formula & space group & system & theory & remark & result & observed \\
\hline
YNiB2 & Amm2 & - & DFT-PBEsol & - & DOS within ~0.2 eV of E_F 0.670 states/eV per atom; mean Fermi speed 2.590 10⁵ m/s; Hill shear modulus 63.13 GPa; VRH Young's modulus 164.3 GPa; ν_VRH 0.301; polycrystalline longitudinal sound velocity 6.481 km s⁻¹ & - \\
monoclinic CdMg2Te3 (cadmium magnesium telluride) & Cc & - & GW (G0W0@r2SCAN) & - & calculated band gap 3.1 eV & - \\
tetragonal W4Ru intermetallic & I4/mmm & - & rev-vdW-DF2 & - & average volume per atom 15 Å3/atom & - \\
monoclinic Sb4SSeTe4 & Pm & - & BEEF-vdW & - & electron effective mass m* 0.19 m0 & - \\
trigonal NbMo2Se2Te4 & P3m1 & at p = 1.5 GPa & hybrid DFT (HSE06) & - & calculated band gap 0.0 eV & - \\
PdCu2Ga & P4/mmm & - & DFT (r2SCAN) & doubtful & cell length c 3.825 angstrom & - \\
cubic ScHfAu2 intermetallic & Fm-3m & - & DFT-PBEsol & - & DOS within ~0.2 eV of E_F 0.950 states/eV per atom; mean Fermi speed 4.203 10⁵ m/s; Hill shear modulus 31.72 GPa; VRH Young's modulus 88.41 GPa; directionally averaged bare plasma frequency 5.341 eV; directionally averaged resistivity–mean free path product 8.393 10⁻¹⁶ Ω m² & - \\
Sc3CPb & Pm-3m & - & DFT-PBEsol & without LO-TO splitting & top zone-centre optical mode 503 cm-1 & - \\
trigonal ZrSi2Ge3 & P3m1 & - & PET-OMAD-S (machine-learned potential) & without LO-TO splitting & top zone-centre optical mode 384 cm-1 & - \\
orthorhombic NiSi2 (nickel silicide) & Cmce & - & rVV10 & - & ΔE_f -0.2 eV/atom & NiSi2 (Fm-3m): formation enthalpy = -20.85 kcal/mol (298 K) \\
hexagonal Hf2N2S & P63/mmc & - & DFT (r2SCAN) & - & directionally averaged hole effective mass (harmonic mean) 0.446 m0 & - \\
RbLiSe & P-6m2 & - & DFT-PBEsol & - & Hill shear modulus 15.15 GPa; VRH Young's modulus 37.40 GPa; C11 52.09 GPa; C12 17.23 GPa; C13 8.82 GPa & - \\